Simulation summary

Within GGA-PBEsol, ErMn2Si2 (space group I4/mmm) is found to have a formation energy of -0.62 eV/atom.